Simulation summary

Q: What does DFT-PBEsol give for ZrNbZn$_{4}$ (F$\bar{4}$3m)?
A: The computed band gap is 0.00 eV.

Q: What does DD-r²SCANH with spin-orbit coupling give for Ag$_{5}$PSe$_{4}$Cl$_{2}$ (Amm2)?
A: The computed band gap is 2.11 eV.

Q: What does DFT-HSE06 give for Na$_{2}$Be(CO$_{3}$)$_{2}$ (C2)?
A: The computed band gap is 6.98 eV.

Task: estimate the DFT-HSE06 result for ZnBe2Br6 (Pmm2).
Answer: computed band gap 4.74 eV

Task: estimate the DFT-HSE06 result for KBaSeCl (R3m).
Answer: computed band gap 2.99 eV

Q: What does DFT-HSE06 give for KNa$_{2}$BN$_{2}$ (I4/mmm)?
A: The computed band gap is 3.16 eV.

Q: What does rev-vdW-DF2 give for Na3HO (P63mc)?
A: The computed band gap is 2.29 eV.

Task: estimate the DFT-HSE06 result for indium oxide iodide (Pmmn).
Answer: computed band gap 2.08 eV

Task: estimate the DFT-PBE result for YIr$_{4}$Cd (F$\bar{4}$3m).
Answer: computed band gap 0.00 eV

Q: What does r²SCAN+rVV10 give for Cd(NO$_{3}$)Br (P2$_{1}$)?
A: The computed band gap is 3.19 eV.

Q: What does PBE0 give for TlVO$_{2}$F$_{2}$ (P2$_{1}$)?
A: The computed band gap is 4.17 eV.

Experiment gives PdSeS (PdS2 type) a band gap of 0.65 eV.
Task: estimate the r²SCAN+rVV10 result for PdSeS (P3m1).
Answer: computed band gap 0.00 eV